Simulation summary

HSE gives Ba5Re3O15Cl (space group P63cm) a calculated band gap E_g of 4.1 eV.
r²SCAN predicts that Zr2TiInC (space group P4/mmm) has an interband imaginary permittivity ε″ at 3 eV of 19 and an interband imaginary permittivity ε″ at 5 eV of 9.3.
r²SCAN gives AlAgAu₂ (space group No. 123) an Au 5d orbital occupancy per atom of 9.7, a barycentre of the filled part of the Au 5d band referenced to the Fermi energy of -5.40 eV, an Ag 4d orbital occupancy per atom of 9.9, a barycentre of the filled part of the Ag 4d band referenced to the Fermi energy of -4.63 eV, an Al 3p orbital occupancy per atom of 2.5 and a barycentre of the filled part of the Al 3p band referenced to the Fermi energy of -5.06 eV.
r²SCAN+U predicts that Cr₂CoRbO₈ (space group No. 2) has a m_e* of 3.60 mₑ.
r²SCAN predicts that InHgNa (space group No. 187) has an ω_p of 5.59 eV, a Fermi velocity v_F (rms) of 10.1 ×10⁵ m/s, a bulk resistivity × electron mean free path of 16.7 ×10⁻¹⁶ Ω m², a smallest intraband plasma frequency of 4.97 eV, a largest principal plasma frequency of 6.65 eV and a product of resistivity and electron mean free path along the most favourable axis of 13.3 ×10⁻¹⁶ Ω m².
r²SCAN gives Zn₂Cu₂LaCa₂Si₄ (space group No. 71) a density of states at the Fermi level of 0.31 per eV per atom.
r²SCAN gives CaFeOSe (space group Pnma) an average Bader volume of Ca of 13.2 Å^3, an average Bader volume of Fe of 13.1 Å^3, an average Bader volume of O of 14.9 Å^3 and an average Bader volume of Se of 33.9 Å^3.
r²SCAN gives CsAcTiO4 (space group P21/m) a ⟨q_Bader⟩(Cs) of 0.87 e, a ⟨q_Bader⟩(Ac) of 2.28 e, a ⟨q_Bader⟩(Ti) of 2.14 e and a ⟨q_Bader⟩(O) of -1.32 e.
r²SCAN gives Ir₂PuSi₂ (space group No. 129) a N_6d(E_F) of Pu in states/(eV·Pu atom) of 0.52, a N_5f(E_F) of Pu in states/(eV·Pu atom) of 2.12, a N_5d(E_F) of Ir in states/(eV·Ir atom) of 0.30 and a N_3p(E_F) of Si in states/(eV·Si atom) of 0.25.
r²SCAN gives La5ZnAl4 (space group P4/mmm) a V/N of 28 Å³ per atom.
r²SCAN predicts that Rb2LiPbF6 (space group R-3m) has a m_e* in the ab plane of 1.6 mₑ.
r²SCAN gives InPd₆Ta (space group No. 123) (remark: metallic, and in good metals electrons carry most of the heat) an electronic thermal conductivity κ_e at 300 K estimated using the Wiedemann-Franz law of 50 W/mK, a K/μ of 2.27, a longitudinal elastic wave velocity (v_l) of 4.88 km/s, a transverse acoustic velocity of 2.57 km/s, an average sound speed v_avg of 2.88 km/s, a T_D of 343 K and a minimum lattice thermal conductivity κ_min of 0.89 W/mK.
r²SCAN gives Rh₆Sc₂P (space group No. 225) an average Bader volume of Sc of 10.3 Å^3, an average Bader volume of Rh of 17.7 Å^3 and an average Bader volume of P of 10.2 Å^3.
HSE predicts that CuSeF (space group No. 12) has a calculated minimum direct band gap of 1.37 eV.
r²SCAN gives Ga₂Ni₉Cr (space group No. 123) a μ_0M_s of 0.15 T and an electron spin polarisation at ε_F of -54 %.
r²SCAN gives NbYON₂ (space group No. 26) an a-axis hole effective mass of 0.95 mₑ, a hole effective mass along the b axis of 1.3 mₑ and a hole mass parallel to the c-axis of 1.4 mₑ.
r²SCAN gives Mg8PtAu2 (space group C2/m) a volume-specific absorption cross-section σ_abs/V of a small sphere in H₂O (400–700 nm) of 17 μm²/μm³ and a volume-specific absorption cross-section σ_abs/V of a small sphere in H₂O (700–1350 nm) of 3.5 μm²/μm³.
r²SCAN+rVV10 predicts that C₁₂H₃₂Cl₂MgN₄O₆ (space group No. 2) has a shear modulus μ of 5.5 GPa, a Young's modulus of elasticity of 14.5 GPa, a Poisson coefficient of 0.33, a calculated density of 1.39 g cm⁻³, a bulk modulus B of 13.5 GPa and a universal elastic anisotropy (A_U) of 4.8.
r²SCAN gives ErCoGa5 (space group P4/mmm) a shear modulus μ of 62.5 GPa, a Young's modulus of elasticity of 155 GPa, a Poisson coefficient of 0.24, a calculated density of 8.19 g cm⁻³, a bulk modulus B of 99.2 GPa and a universal elastic anisotropy (A_U) of 0.08.
r²SCAN+rVV10 gives PdCdH₂F₈ (space group No. 12) an average Bader volume of Cd of 15.2 Å^3, an average Bader volume of Pd of 10.4 Å^3, an average Bader volume of H of 0.8 Å^3 and an average Bader volume of F of 14.5 Å^3.
r²SCAN+SOC predicts that BeNa₂GeSe₄ (space group No. 82) has an energy separation of the spin-split valence bands of 10 meV, an α (VB spin splitting) of 0.17 eV Å, a conduction band spin-splitting energy of 0.00 meV and a coefficient α of the linear-in-k spin splitting in the conduction band of 0.06 eV Å.
r²SCAN predicts that RhNi₂Sc (space group No. 123) has a R(450 nm) of 59 %, a R(550 nm) of 55 %, a R(633 nm) of 54 % and a R(650 nm) of 53 %.
r²SCAN+U shifted to the HSE06 gap gives MnZnMg₆O₈ (space group No. 123) an optical absorption edge at 1 μm⁻¹ (direct transitions only) of 4.46 eV, a calculated absorption edge offset above E_g of 1.12 eV, an optical absorption edge at 10 μm⁻¹ (direct transitions only) of 5.96 eV, an optical absorption coefficient for vertical transitions at a wavelength of 589 nm of 0.00 per μm and an ideal solar cell efficiency for a 0.5 μm thick absorber with direct absorption only of 0.1 %.
r²SCAN+rVV10 gives C₈H₁₇NO₂ (space group No. 4) a 44 component of the elastic stiffness tensor in Voigt notation of 7.0 GPa, a 55 component of the elastic stiffness tensor in Voigt notation of 7.9 GPa, a 66 component of the elastic stiffness tensor in Voigt notation of 5.5 GPa, a 15 component of the elastic stiffness tensor in Voigt notation of -2.1 GPa, a 25 component of the elastic stiffness tensor in Voigt notation of -0.6 GPa and a 35 component of the elastic stiffness tensor in Voigt notation of 3.4 GPa.
r²SCAN+rVV10 predicts that Bi₄In₃Ca (space group No. 12) has a nearest-neighbour In–In distance of 3.32 angstrom, a nearest-neighbour Bi–Bi distance of 3.35 angstrom, a minimum In–Bi interatomic distance of 3.38 angstrom and a minimum Ca–Bi interatomic distance of 3.42 angstrom.
r²SCAN gives ZnRh₂Mg₃Y₃ (space group No. 189) an interband imaginary permittivity ε″ at 0.5 eV of 101, an interband imaginary permittivity ε″ at 0.75 eV of 43, an interband imaginary permittivity ε″ at 1 eV of 35, an interband imaginary permittivity ε″ at 1.25 eV of 35, an interband imaginary permittivity ε″ at 1.5 eV of 28 and an interband imaginary permittivity ε″ at 2 eV of 19.
r²SCAN+U gives Mn₂RaF₆ (space group No. 162) a size of the spin moment per manganese atom with spin-orbit interaction included of 4.27 Bohr magnetons and a net μ_spin (SOC) of 10.00 μB per formula unit.
r²SCAN predicts that Ti5C4O (space group Immm) has a density of states at the Fermi level of 0.26 per eV per atom.
r²SCAN predicts that Sc₆C₂AsSe₃ (space group No. 12) has a volume-specific absorption cross-section σ_abs/V of a small sphere in H₂O (400–700 nm) of 9.7 μm²/μm³ and a volume-specific absorption cross-section σ_abs/V of a small sphere in H₂O (700–1350 nm) of 2.3 μm²/μm³.
r²SCAN gives CuPO₄ (space group No. 15) an E_form of -1.6 eV/atom.
r²SCAN+U gives Mn₂Ba₄O₇ (space group No. 64) a hole effective mass along the b axis of 1.3 mₑ.
r²SCAN+U predicts that RbNaMoF6 (space group P-31c) has a minimum Mo–F interatomic distance of 1.97 angstrom, a minimum Na–F interatomic distance of 2.31 angstrom and a minimum Rb–F interatomic distance of 2.81 angstrom.